crystal & case & method & remark & result \\
\hline
V_O defect in the interface region of a-SiO2 on a-InGaZnO4 & in the amorphous InGaZnO4, 2.2 Å away from interface 1 & HISS & one site in one model; a metastable level in HSE06; the same calculation in HSE06 missed its lab check & transition level above valence band of amorphous InGaZnO4 (+1/0) 2.34 eV \\
near-interfacial H_i defect in an a-Al2O3/a-InGaZnO4 stack & d = 5.2 Å from interface 2 into a-Al2O3, bonding: 1 O (q = +1), 3 Al (q = -1) & HSE06 hybrid DFT & one site in one model; a metastable level; its depth differs with its charge; this method missed its lab check & transition level above valence band of amorphous InGaZnO4 (0/-1) 2.15 eV; transition level below conduction band of amorphous InGaZnO4 (0/-1) 0.48 eV; transition level above valence band of amorphous Al2O3 (0/-1) 1.83 eV; transition level below conduction band of amorphous Al2O3 (0/-1) 3.60 eV \\